Simulation summary

[r2SCAN] CaPtSbO6 (P-31c): energy of formation = -1.59 eV per atom
[r2SCAN] EuCuTeF (P4/nmm): energy of formation = -2.06 eV per atom
[r2SCAN] Na3MgHP2O8 (P-1): energy of formation = -2.43 eV per atom
[r²SCAN+U] AgMo3O6(PO4)2 (P21/m): energy of formation = -2.01 eV per atom
[r2SCAN] Cs3SnF7 (P4/mbm): energy of formation = -2.98 eV per atom
[r2SCAN] Cu2F5 (C2/c): energy of formation = -1.73 eV per atom
[r2SCAN] SnGe2O6 (C2/c): energy of formation = -1.76 eV per atom
[r²SCAN+rVV10] Nb2Te3 (C2/m): energy of formation = -0.54 eV per atom
[r2SCAN] SrP3 (C2/m): energy of formation = -0.78 eV per atom
[r2SCAN] BiPdSbO6 (P312): energy of formation = -1.16 eV per atom
[r²SCAN+rVV10] Zn(N3)2 (zinc diazide) (P21/c): energy of formation = 0.35 eV per atom [measured: Zn(N3)2 (phase not stated): formation enthalpy = 52 kcal/mol (298.15 K)]
[r2SCAN] RbZnBe3F9 (P-6c2): energy of formation = -3.28 eV per atom
[r2SCAN] Na2Ge3P3 (C2/m): energy of formation = -0.32 eV per atom
[r2SCAN] ScFe6Sn4Ge2 (P6/mmm): energy of formation = -0.13 eV per atom
[r²SCAN+rVV10] IO2F (iodine dioxide fluoride) (P212121): energy of formation = -0.75 eV per atom
[r2SCAN] AgAlSiS4 (I-4): energy of formation = -0.84 eV per atom